{"formula": "SrIrIn intermetallic", "sg": "Pnma, no. 62", "xc": "r2SCAN", "ωp [eV]": 3.62, "Fermi-surface rms average of vF [×10⁵ m/s]": 5.44, "λ × ρ0 [×10⁻¹⁶ Ω m²]": 21.7, "lowest plasma frequency ωp [eV]": 3.36, "largest principal value of ωp [eV]": 4.07, "ρ0λ along the best axis [×10⁻¹⁶ Ω m²]": 16.8}
{"formula": "IrPt5 intermetallic", "sg": "C2/m, no. 12", "xc": "r2SCAN", "unscreened intraband plasma energy [eV]": 6.39, "minimum unscreened plasma energy over polarizations [eV]": 5.43, "−ε1/ε2 at 633 nm": 1.1, "αs (opaque sample) [%]": 19, "fraction of daylight transmitted by a 10-nm-thick film [%]": 15, "spectral width of the hyperbolic regime [eV]": 0.00}